With SevenNet-0 (machine-learned potential), we obtain for the (100) surface of Pd3InSn [C2/m] (14.6 Å film) a surface energy γ of 0.7 J m⁻².
Calculations on the (11-20) surface of RbCaCO3F [P-6m2] (5.1 Å film) with DFT-r2SCAN yield a surface energy γ of 0.5 J m⁻².
With DFT-r2SCAN, we obtain for the (010) surface of AgZnGaSe3 [Cm] (8.0 Å film) a surface energy γ of 0.3 J m⁻².
With PBEsol+SOC, we obtain for the (10-11) surface of U2N3 [P-3m1] (8.3 Å film) a surface energy γ of 1.4 J m⁻².
Calculations on the (001) surface of TaW2Mo8 [C2/m] (5.9 Å film) with r2SCAN+SOC (remark: doubtful: it includes the strain energy of another functional's geometry) yield a surface energy γ of 3.6 J m⁻².
Calculations on the (001) surface of TaAsTe [Immm] (19.3 Å film) with BLYP (remark: doubtful: it includes the strain energy of another functional's geometry) yield a surface energy γ of 0.6 J m⁻².
With PET-OMat-S (machine-learned potential), we obtain for the (010) surface of Ga2Al3AsSb4 [Cm] (8.6 Å film) a surface energy γ of 0.5 J m⁻².
With DFT-HSE06, we obtain for the (001) surface of SrIr4Ga2Ge4 [I-42m] (4.5 Å film) (remark: doubtful: it includes the strain energy of another functional's geometry) a surface energy γ of 1.8 J m⁻².
Calculations on the (100) surface of Ta2NbGa2 [P4/mbm] (13.7 Å film) with WC (remark: doubtful: it includes the strain energy of another functional's geometry) yield a surface energy γ of 2.9 J m⁻².
Calculations on the (10-10) surface of hcp tin (11.7 Å film) with DFT-PBEsol yield a surface energy γ of 0.4 J m⁻². When Sn (I41/amd) is measured, the mean surface energy is 0.673 J/m² (at melting point, in vacuum, zero creep).
Calculations on the (11-20) surface of FeCo3Ni3 [R3m] (3.7 Å film) with MEAM (force field) yield a surface energy γ of 2.1 J m⁻².
With DFT-PBEsol, we obtain for the (10-10) surface of Sc3ZnN [R-3c] (7.1 Å film) a surface energy γ of 1.9 J m⁻².
With DFT-PBEsol, we obtain for the (110) surface of CaY2Se4 [Imma] (5.8 Å film) a surface energy γ of 0.4 J m⁻².
Calculations on the (001) surface of BaPdGe [P213] (10.1 Å film) with DFT-r2SCAN yield a surface energy γ of 0.9 J m⁻².
Calculations on the (11-20) surface of HgGeS [P3m1] (7.1 Å film) with DFT-HSE06 (remark: doubtful: it includes the strain energy of another functional's geometry) yield a surface energy γ of 0.2 J m⁻².
Calculations on the (110) surface of V3S4 (trivanadium tetrasulfide) [C2/m] (9.2 Å film) with PET-OMat-S (machine-learned potential) (remark: not the ground state) yield a surface energy γ of 0.9 J m⁻².
Calculations on the (110) surface of Tl4InBr5 [I4/m] (14.6 Å film) with r2SCAN+SOC (remark: doubtful: it includes the strain energy of another functional's geometry) yield a surface energy γ of 0.1 J m⁻².
With DFT-PBEsol, we obtain for the (100) surface of Sc2Pt2Ga [Immm] (6.3 Å film) a surface energy γ of 1.7 J m⁻².
With PET-OMat-S (machine-learned potential), we obtain for the (010) surface of Cd3Hg2S2Te3 [Cm] (4.4 Å film) a surface energy γ of 0.1 J m⁻².
Calculations on the (110) surface of MnCoO4 [Imma] (8.0 Å film) with DFT-r2SCAN (remark: doubtful) yield a surface energy γ of 1.2 J m⁻².
Calculations on the (010) surface of La3Pd2Sn4 [C2/m] (4.7 Å film) with PET-OMat-S (machine-learned potential) yield a surface energy γ of 0.8 J m⁻².
Calculations on the (001) surface of NiWO4 (nickel tungstate) [P21/c] (7.5 Å film) with PBEsol+U (remark: doubtful: it includes the strain energy of another functional's geometry) yield a surface energy γ of 1.2 J m⁻².
With DFT-PBEsol, we obtain for the (101) surface of ThCr2Si2-type SmCo2Si2 (7.2 Å film) a surface energy γ of 2.1 J m⁻².
Calculations on the (110) surface of LiMgN [F-43m] (3.5 Å film) with DFT (LDA) yield a surface energy γ of 1.4 J m⁻².